Calculated properties

[HSE06+BSE] CaSnF6 (space group Fm-3m): binding energy of the lowest direct exciton = 3.167 eV, energy of the lowest bright exciton = 5.563 eV, refractive index at 589 nm with excitons = 1.441
[G0W0+BSE] C₇H₃ClN₂O₂ (space group P1̄): binding energy of the lowest direct exciton = 3.241 eV, energy of the lowest bright exciton = 4.504 eV, refractive index at 589 nm with excitons = 1.725